First-principles data

[r2SCAN] NbSe4 (niobium selenide) (P4/mcc), (110) face: surface formation energy = 0.03 J m-2
[r2SCAN] Ni6GaTe2 (nickel gallium telluride) (I4mm): total magnetic moment per atom = 0.00 μB per atom
[r²SCAN+rVV10] Ge3Si (P-4m2): mass per unit volume = 4.67 g/cm3, E_compound − E_competing phases = 8 meV/atom, cohesive energy = 4.24 eV atom⁻¹
[r²SCAN+rVV10] Sc3TaN4 (scandium tantalum nitride) (P63/mmc), (10-11) face: surface formation energy = 2.72 J m-2
[r2SCAN] intermetallic W31Rh (Fm-3m): mass per unit volume = 18.99 g/cm3, E_compound − E_competing phases = 43 meV/atom, cohesive energy = 7.86 eV atom⁻¹, DOS at EF = 0.53 per eV per atom
[r2SCAN] Zr6C5 (C2/m): mass per unit volume = 6.39 g/cm3, E_compound − E_competing phases = -15 meV/atom, cohesive energy = 7.53 eV atom⁻¹, DOS at EF = 0.23 per eV per atom
[r2SCAN] MgRuSb (magnesium ruthenium antimonide) (P4/nmm), (001) face: r2SCAN-calculated hydrogen adsorption energy ΔE_H = 0.18 eV, E_ads of CH3 (r2SCAN) = 0.63 eV, difference in adsorption energy (H minus CH3) at the r2SCAN level = -0.44 eV
[r2SCAN] Nb3N2 (niobium nitride) (C2/m), (131) face: workfunction = 3.27 eV